{"formula": "hexagonal Pd₂Si", "case": "under 5 GPa", "xc": "PBEsol", "electronic density of states near the Fermi level (within about 0.2 eV) [states/eV per atom]": 0.217}
{"formula": "MnCoPt3Ni3", "sg": "P-4m2", "xc": "r2SCAN", "calculated bandgap energy [eV]": 0.0}